TM predicts that a substitutional Ag impurity at the Cu site (site 1 of 3) in Ru₂Co₃Cu₅ (space group P-6m2, no. 187) (6.67% Ag-doped) has a mean density of states in a window of roughly ±0.4 eV centred on EF of 0.743 states/eV per atom, a spin polarization ratio near the Fermi energy of -11.08 %, a net magnetic moment of the simulation cell (spin only) of 12.42 Bohr magnetons and a largest atomic spin magnetic moment of 1.492 Bohr magnetons.
HISS predicts that a substitutional Cu impurity at the Mg site in MgAuAg₃ (space group C2/c, no. 15) (substituted fraction x = 1/6) has a mean density of states in a window of roughly ±0.4 eV centred on EF of 0.220 states/eV per atom.
optB88-vdW predicts that a neutral vacant Pt site in PtCu (space group I4₁/amd, no. 141) (32-site supercell) has a mean density of states in a window of roughly ±0.4 eV centred on EF of 0.804 states/eV per atom.
r2SCAN predicts that a neutral vacant Pb site in Zr₅Pb₃ (space group P6₃/mcm, no. 193) (32-site supercell) has a mean density of states in a window of roughly ±0.4 eV centred on EF of 0.730 states/eV per atom.
HISS predicts that AgNi₅Se₈ (space group I-4m2, no. 119) has a mean density of states in a window of roughly ±0.4 eV centred on EF of 0.452 states/eV per atom.
PBEsol predicts that a substitutional Ni impurity at the Co site in full-Heusler MnCo₂Sn (substituted fraction x = 1/16) has a mean density of states in a window of roughly ±0.4 eV centred on EF of 0.447 states/eV per atom, a net magnetic moment of the simulation cell (spin only) of 41.04 Bohr magnetons and a largest atomic spin magnetic moment of 3.216 Bohr magnetons.
PBEsol predicts that Cu substituting for Pt in Pt4Ag5 (space group I4/mmm) (1 in 12) has a mean density of states in a window of roughly ±0.4 eV centred on EF of 0.604 states/eV per atom.
HSE06 predicts that neutral interstitial H in ZrTiMoIr (space group F-43m, no. 216) (32-site supercell) has a mean density of states in a window of roughly ±0.4 eV centred on EF of 0.534 states/eV per atom.
r2SCAN gives a neutral vacant Fe site in BaFeCoP₂ (space group I-4m2, no. 119) (25-site supercell) a mean density of states in a window of roughly ±0.4 eV centred on EF of 0.501 states/eV per atom.
r2SCAN+SOC gives a neutral In-on-Au antisite defect (site 2 of 6) in Au₁₂AgIn₃ (space group Amm2, no. 38) (32-site supercell) a mean density of states in a window of roughly ±0.4 eV centred on EF of 0.293 states/eV per atom.
r2SCAN predicts that Ti₂CuAl₃ (space group P3m1, no. 156) has a mean density of states in a window of roughly ±0.4 eV centred on EF of 0.668 states/eV per atom.
vdW-DF3-opt2 predicts that Hf₂ZrRhAu₂Al₃ (space group Amm2, no. 38) has a mean density of states in a window of roughly ±0.4 eV centred on EF of 0.569 states/eV per atom.